First-principles data

Compound	Case	Functional	Remark	Reaction energy E_rxn, non-interacting separate adsorbates [eV]
the reaction N2H4* → NH2NH* + H* on Ir(211) precovered with 12.8 F per nm²	1.09 nm² cell	RPBE//rev-vdW-DF2	not checked against measurements; the layer rearranges into a higher form than its reference, and a lower one may exist	0.75
reaction CH2C(O)CHC(CH)O* + O* → CH2C(O)CHC(C)O* + OH* on the Rh(100) surface	-	optB88-vdW//rev-vdW-DF2	not checked against measurements	-0.04